Calculated properties

With HSE06-D3(BJ)//r²SCAN+rVV10, we obtain for the etch step H2O2(g) → H2O (near the surface, with no covalent bond to it) + O (on its neighbour Si and a further Si), with the surface's Si-Si parted (the first reaction of H2O2 near the Si-Si back bond of (*Ge)(*Si)(*SiH)SiH; Ge in place of one of the site's Si neighbours) on Si(100)-(2×1):H with one H on each dimer atom (1.18 nm² surface cell) (remark: not checked against measurements) an adsorption energy E_ads prior to reaction, with negative values for exothermic adsorption of -0.25 eV and a reaction energy from the separated reactants to the product of -4.78 eV. With r²SCAN+rVV10, we obtain for the etch step (*O)3Si(NH2) + H2O(g) → (*O)3Si(OH) + NH3(g) (H2O replacing NH2) on (101) surface of α-cristobalite SiO2 with a single-silanol density of 4.9 nm⁻² (1.63 nm² surface cell) (remark: not checked against measurements) an adsorption energy ΔE_ads of the unreacted species (more negative = more strongly bound) of -0.76 eV, an overall reaction energy (isolated reactants to isolated products) of -0.32 eV, a net energy change from separated reactants to separated products at the best site located of -0.41 eV, a reaction energy before product desorption (relative to isolated reactants) of -0.61 eV and a desorption energy E_des of the volatile product of 0.30 eV.